First-principles data

[RPBE//rev-vdW-DF2] cyclo[C(C(C)(CH₃))CHCHC(CH₂)CHCH](ads) + O(ads) → cyclo[C(C(C)(CH₃))CHCHC(CH)CHCH](ads) + OH(ads) on Ru(101̄1) (remark: not checked against measurements): reaction energy for separately adsorbed reactants and products = 0.61 eV
[transition-state theory on rev-vdW-DF2//r2SCAN+rVV10] amorphous SiO₂ with a surface OH density of 4.1 nm⁻², reaction O-H* + GaMe3 → O-GaMe2* + CH4 (first ligand exchange), in-plane supercell area of 1.45 nm² (remark: r2SCAN+rVV10 missed its lab check on barriers; one patch of a glass that a learned potential made): log10 of the first-order rate constant in s⁻¹ for barrier crossing from the adsorbed state at 400 °C = 11.4
[LAK on r2SCAN geometries] amorphous indium zinc oxide with an atomic In:Zn ratio of 1:3, In atom (bonded to 5 O; 3.86 Å from the defect) at an O vacancy holding one H (charge -1; as H on metal; the missing O was bonded to 1 In and 3 Zn; nearest metals Zn at 1.5 Å, Zn at 1.8 Å, In at 2.0 Å, Zn at 2.5 Å and Zn at 3.1 Å) (remark: such values missed their lab check, which had only other elements; a learned potential made the glass; it may ionize in a larger cell; metals trap two of the electrons, and in HSE06 such forms are almost never as stable as charge +1): ¹¹⁵In C_Q = 236 MHz
[RPBE on PBEsol geometries] Al [No. 225], edge dislocation with Burgers vector 1/2⟨110⟩, slip vector 1/2⟨110⟩ on (111), line sense along ⟨112⟩, dipole configuration with 25 Å between the two cores (remark: not checked against measurements): total dislocation energy per unit length, core plus elastic = 0.397 eV/Å
[harmonic transition-state theory on r2SCAN+rVV10//rev-vdW-DF2] splitting of chemisorbed SiH₂Cl₂ into adsorbed SiH₂Cl and a chlorine adatom on Si-terminated CoSi₂(111) (remark: the same calculation in rev-vdW-DF2 missed its lab check on barriers): base-10 logarithm of the forward reaction rate constant in s⁻¹ at 200 °C = 3.2, base-10 logarithm of the forward reaction rate constant in s⁻¹ at 300 °C = 4.7, base-10 logarithm of the forward reaction rate constant in s⁻¹ at 400 °C = 5.8, log10 of the reverse reaction rate per site in s⁻¹ at unit coverages and 300 °C = -3.1, log10 of the probability of reaction per surface impingement from the gas at 300 °C = -8.2
[RPBE] hcp Co, Nb on a lattice site (Nb(Co)) (remark: this method missed its lab check): algebraically smallest eigenvalue of P_ij, the elastic dipole tensor (positive if the crystal expands) = 7.2 eV, middle principal value of the elastic dipole tensor P_ij (positive = expands the crystal) = 7.3 eV, elastic dipole tensor, max. principal value (> 0 for expansion) = 7.3 eV
[r2SCAN+rVV10] individual N atom on an uncovered GaN(101̄0) substrate (remark: this method missed its lab check on barriers; the adatom is metastable, as it's lower once it enters or rearranges the surface): lowest hopping diffusion barrier = 1.601 eV
[B3LYP-D4/C-PCM with no outer waters] aqueous [Sc(OH)4(H2O)2]⁻, distorted octahedral, singlet: O–H bond length for the most positively charged H = 0.970 Å, vibrational zero-point energy = 248.6 kJ mol⁻¹, scandium coordination number (CN) = 6
[ωB97M(2)//PBE0-D3(BJ)] the gas-phase reaction B(NEtMe)3 → B(NHMe)(NEtMe)2 + C2H4 (remark: not checked against measurements): ΔH(298 K) of reaction = 78.6 kJ mol⁻¹
[LAK] Ca3Ag2Al7 [R-3m], r2SCAN structure: ballistic-limit conductance per cross-sectional area, current crossing the (0001) plane = 0.308 ×10¹⁵ S/m², ballistic-limit conductance per cross-sectional area, current crossing the (101̄0) plane = 0.509 ×10¹⁵ S/m², ballistic-limit conductance per cross-sectional area, current crossing the (112̄0) plane = 0.522 ×10¹⁵ S/m², ballistic-limit conductance per cross-sectional area, current crossing the (101̄1) plane = 0.503 ×10¹⁵ S/m²
[transition-state theory on rev-vdW-DF2//r2SCAN+rVV10] amorphous Ta2O5 with 4.7 OH per nm², reaction Ru(tmm)(CO)3 → Ru(tmm)(CO)2* + CO (Ru(tmm)(CO)3 = tricarbonyl(trimethylenemethane)ruthenium) at a full inhibitor layer of acetic acid (bound by AcOH + OH* → C2H3O2* + H2O; 3.9 per nm²), 1.27 nm² cell, gas at 10 Pa (remark: not checked against measurements; an unconfirmed saddle; one patch of a glass that a learned potential made; the reference layer relaxed to a lower form; the separated products may be too high; the slab has a lower form; with estimated vibrations): log10 of the net rate per site in s⁻¹ at 150 °C, ignoring competing reactions = -15.0, log10 of the net rate per site in s⁻¹ at 250 °C, ignoring competing reactions = -12.3, log10 of the net rate per site in s⁻¹ at 350 °C, ignoring competing reactions = -10.3
[LC-ωPBE-D3(BJ)/SMD//B3LYP-D4] hydrolytic Si–N bond scission by H₃O⁺ in aqueous acid for silicon oxynitride modeled as the Si(OSiH₃)(NH₂)₂-NHSiH₃ cluster, 3 additional explicit H₂O, etchant at 1 mol L⁻¹, associative reaction path (remark: this method missed its lab check): ΔG for forming the fourth intermediate, an adduct, from the isolated reactants at 25 °C = -36.1 kJ mol⁻¹, TS5 Gibbs energy minus the sum of the isolated reactant Gibbs energies (3 H transfers, T = 25 °C) = -18.8 kJ mol⁻¹, free energy of intermediate 5 (adduct) at 25 °C with respect to the separated reactants = -78.7 kJ mol⁻¹, free-energy change at 25 °C on going from the separated reactants to the sixth transition state (cleavage of the Si-N bond) = -55.2 kJ mol⁻¹, relative free energy of the product complex (PC) at 25 °C, with the sum of the isolated reactants set to zero = -95.8 kJ mol⁻¹
[optB88-vdW//rev-vdW-DF2] surface step MoF₅* + H* → MoF₄* + HF* on the (110) face of molybdenum (remark: this method puts whole depositions too far uphill): reaction energy for separately adsorbed reactants and products = 1.09 eV
[PBEsol ΔSCF on r2SCAN+rVV10 geometries] pristine (101) facet of anatase TiO₂, O atom (bonded to Mo, and to Ti of the surface) of intact adsorbed MoO2Cl2, θ = 0.86 nm⁻² (remark: not checked against measurements; partly dissociated, with a bond stretched by over 18%): O 1s core-level shift with respect to Mo-bound O in gaseous MoO₂Cl₂ = -2.11 eV
[HSE06 on r2SCAN geometries] amorphous In-Ga-Zn oxide (In:Ga:Zn = 1:1:4), Ga atom (bonded to 4 O; 2.56 Å from the defect) at an O vacancy holding one H (charge +1; as H on metal; the missing O was bonded to 1 In, 1 Ga and 1 Zn; nearest metals In at 1.8 Å, Zn at 2.5 Å, Ga at 2.6 Å, In at 3.2 Å and Zn at 3.4 Å) (remark: such values missed their lab check; a learned potential made the glass): ⁷¹Ga QCC (C_Q) = -23.4 MHz
[rev-vdW-DF2] sliding vdW heterobilayer (top layer SnSe₂, bottom layer HfSe₂, 0° twist, initial stacking AbC AbC, final stacking AbC BcA), stacking listed bottom to top, anions in uppercase, layers strained to a common in-plane lattice constant (remark: not checked against measurements): lattice constant = 3.783 Å, shift in the vacuum electrostatic potential step, Δ(V_above − V_below) = -40.9 mV, switchable 2D polarization (half the absolute change in out-of-plane dipole moment per unit area) = 0.181 pC/m